With transition-state theory on rev-vdW-DF2//r2SCAN+rVV10 (no better than guessing on published processes), we obtain for the initial uptake of MoCl5 after the inhibitor 1-hexyne (100 Pa; a full layer wherever it stays) on bare TiN(100) versus amorphous SiO2 with 4.1 OH per nm² (precursor at 10 Pa) (remark: this method missed its lab check on sticking probabilities; first steps on ideal surfaces, not a film's selectivity; one patch of a glass that a learned potential made; the slab has a lower form; this approach missed its lab check on selectivity; uptake on SiO2 may be too low; uptake on TiN(100) is rough) a log₁₀ of the uptake selectivity ratio, TiN(100) over SiO2, at 250 °C of -6.9, a log₁₀ of the uptake selectivity ratio, TiN(100) over SiO2, at 400 °C of 2.5 and a log₁₀ of the uptake selectivity ratio, TiN(100) over SiO2, at 550 °C of 2.8.